Simulation summary

We ran r²SCAN on BaTiP2O8 [P-3m1, No. 164] and found that its hole effective mass in the ab plane is 3.4 m_0 and its effective mass of holes in the c direction is 4.2 m_0.
When Ru2Cu3LiO6 [C2/m, No. 12] is calculated with r²SCAN, the hole effective mass along the b axis is 3.4 m_0, the effective hole mass along a direction 2° from the a axis is 5.5 m_0 and the hole mass 2° off the ab-plane normal is 9.8 m_0.
We ran r2SCAN+rVV10 on AlNaPo2 [I4/mcm, No. 140] and found that its hole effective mass in the ab plane is 0.38 m_0 and its effective mass of holes in the c direction is 1.3 m_0.
We ran r²SCAN on NaSrVS4 [P21/m] and found that its hole effective mass along the b axis is 0.61 m_0, its hole mass 9° off [101] is 2.0 m_0 and its hole mass 4° off [10−1] is 7.2 m_0.
When YSrKCl6 [P-31c, No. 163] is calculated with r2SCAN+rVV10, the hole effective mass in the ab plane is 15 m_0 and the effective mass of holes in the c direction is 2.2 m_0.
When SnAlSrH [P3m1, No. 156] is calculated with r²SCAN, the hole effective mass in the ab plane is 0.19 m_0 and the effective mass of holes in the c direction is 1.1 m_0.
When Bi4Al2Ba3 [C2/c, No. 15] is calculated with r2SCAN+rVV10, the hole mass 27° off the ab-plane normal is 0.097 m_0, the [10−1] hole mass is 0.86 m_0 and the hole effective mass along the b axis is 1.0 m_0.
When Cu2YGdO2Se2 [P4mm, No. 99] is calculated with r²SCAN, the hole effective mass in the ab plane is 0.64 m_0 and the effective mass of holes in the c direction is 3.1 m_0.